First-principles data

PBEsol gives the band of the Y-O stretch of OH bonded to Y (one mode per cell) at the reacting site before the step Y-O-H* + HfCl4 → Y-O-HfCl3* + HCl (earlier: YCp3 binds at O-H and loses Cp as CpH, then H2O replaces the grafted group's Cp with OH, releasing CpH (twice)) on α-cristobalite SiO2(101) with 4.9 single silanols per nm² (1.6 nm² cell) (remark: not checked against measurements; one OH had gained or lost an atom beforehand, which the equation doesn't show; less sure, as it couples to atoms that were held) an infrared intensity I_⊥ (per cell, field perpendicular to the surface plane) of 110 km/mol.